| Formula | Symmetry | Theory | Mean electron mass [m_e] |
|---|---|---|---|
| Nb4Ca3O12F2 | R-3m | DFT (r2SCAN) | 0.85 |
| CsKLiBr3 | Cmcm | r2SCAN+rVV10 | 0.40 |
| SrReO4F | C2/m | DFT (r2SCAN) | 2.90 |
| Rh2MnNa3S6 | C2/m | DFT (r2SCAN) | 6.70 |
| TcOsLi4O6 | C2 | DFT (r2SCAN) | 17.00 |
| Pb2CaRb3F9 | P-3m1 | DFT (r2SCAN) | 1.40 |
| Mo2CrAgO8 | P-3m1 | r2SCAN+U | 2.40 |
| SnAsO5H | P-1 | DFT (r2SCAN) | 0.43 |
| BiLaBaO4 | Imma | DFT (r2SCAN) | 0.77 |
| Na5AuAs2 | R-3m | DFT (r2SCAN) | 0.55 |
| Rb2As2P | Fmmm | r2SCAN+rVV10 | 0.65 |
| AgLi3Se2 | Ibam | DFT (r2SCAN) | 0.43 |
| VPO4 | Pnma | r2SCAN+U | 8.50 |
| C11H12ClN3O | P-1 | r2SCAN+rVV10 | 3.30 |
| NpAc3K4S8 | R-3m | r2SCAN+rVV10 | 0.61 |
| VAmSi2O7 | C2 | r2SCAN+U | 7.50 |